low-cristobalite SiO2(101) with 4.9 single silanol groups per square nanometre, reaction Hf-O-H* + ZrCl4 → Hf-O-ZrCl3* + HCl (next cycle's ligand exchange; following O-H* + HfCl4 → O-HfCl3* + HCl and then O-HfCl3* + H2O → O-HfCl2(OH)* + HCl and then O-HfCl2(OH)* + H2O → O-HfCl(OH)2* + HCl and then O-HfCl(OH)2* + H2O → O-Hf(OH)3* + HCl; the grafted Hf is bonded to one O and one OH of the surface), 1.63 nm² surface cell by ωB97M-V//r²SCAN+rVV10 (remark: r2SCAN+rVV10 missed its lab check on barriers; a lower path may exist) => barrier height referenced to the adsorbed state 1.29 eV, overall energy barrier including desorption (largest rise from any state to a later one) 1.49 eV
(2×1) Si(100) with one hydrogen atom chemisorbed on each atom of the surface dimers, etch step H2O2(g) → H2O (near the surface, with no covalent bond to it) + O (on the site's neighbour Si and a further Si), with the surface's Si-Si parted (the first reaction of H2O2 near the Si-Si back bond of (*Si)2(*SiH)SiH; biaxially strained by -2%), 1.14 nm² surface cell by r²SCAN+rVV10 (remark: this method missed its lab check on barriers; another bond may react more easily) => E_act (adsorbed reactants → TS) 0.79 eV, transition-state energy relative to the separated reactants 0.52 eV, overall forward barrier (maximum energy rise between any two states in reaction order) 0.79 eV